Q: What does r2SCAN+rVV10 give for triclinic PdTeBrCl (space group No. 2)?
A: The lattice thermal conductivity in its best direction at 300 K by the Boltzmann equation in r2SCAN is 3.40 W/(m K).

Q: What does r²SCAN give for trigonal Li2CeN2 (space group No. 164)?
A: The lattice thermal conductivity in its best direction at 300 K by the Boltzmann equation in r2SCAN is 8.52 W/(m K).

Q: What does r²SCAN give for rhombohedral KDyO2 (space group No. 166)?
A: The lattice thermal conductivity in its best direction at 300 K by the Boltzmann equation in r2SCAN is 11.82 W/(m K).

Q: What does r2SCAN+rVV10 give for trigonal YCuTe2 (space group No. 156) (temperature: 300)?
A: The lattice thermal conductivity in its best direction at 300 K by the Boltzmann equation in r2SCAN is 4.71 W/(m K), the mean lattice thermal conductivity with one isotope of each element at 300 K by the Boltzmann equation in r2SCAN is 4.29 W/(m K), the share of the heat-carrying phonons' scattering that is by four-phonon collisions at 300 K by the Boltzmann equation in r2SCAN is 11.0 %, the free path beyond which half of the heat is carried at 300 K by the Boltzmann equation in r2SCAN is 55.3 nm, the lattice thermal conductivity along a at 300 K by the Boltzmann equation in r2SCAN is 4.71 W/(m K) and the lattice thermal conductivity along b at 300 K by the Boltzmann equation in r2SCAN is 4.71 W/(m K).

Task: estimate the r²SCAN result for wurtz-stannite Cu2MgSiS4.
Answer: lattice thermal conductivity in its best direction at 300 K by the Boltzmann equation in r2SCAN 5.34 W/(m K)

Task: estimate the r²SCAN result for kesterite AgCuZnSnSe4.
Answer: lattice thermal conductivity in its best direction at 300 K by the Boltzmann equation in r2SCAN 2.17 W/(m K) and rise in the lattice thermal conductivity in r2SCAN at 300 K with one isotope of each element 0.6 %

Q: What does r2SCAN+rVV10 give for tetragonal Cs2Ag2ZrSe4 (space group No. 132) (temperature: 300)?
A: The lattice thermal conductivity in its best direction at 300 K by the Boltzmann equation in r2SCAN is 0.93 W/(m K), the mean lattice thermal conductivity with one isotope of each element at 300 K by the Boltzmann equation in r2SCAN is 0.82 W/(m K), the share of the heat-carrying phonons' scattering that is by four-phonon collisions at 300 K by the Boltzmann equation in r2SCAN is 13.0 %, the free path beyond which half of the heat is carried at 300 K by the Boltzmann equation in r2SCAN is 17.0 nm, the lattice thermal conductivity along a at 300 K by the Boltzmann equation in r2SCAN is 0.93 W/(m K) and the lattice thermal conductivity along b at 300 K by the Boltzmann equation in r2SCAN is 0.93 W/(m K).

Q: What does r²SCAN give for rhombohedral ZnAlPSe (space group No. 160)?
A: The lattice thermal conductivity in its best direction at 300 K by the Boltzmann equation in r2SCAN is 26.84 W/(m K) and the rise in the lattice thermal conductivity in r2SCAN at 300 K with one isotope of each element is 5.57 %.